DFT results

Stillinger-Weber (force field) run on ordered ZnS0.5Se0.5 (Pmc2_1, no. 26) finished: volume per atom = 21.5 Å³ per atom
MACE-MPA-0 (machine-learned potential) run on NbWTaP3 (P3m1, no. 156) finished: volume per atom = 15.0 Å³ per atom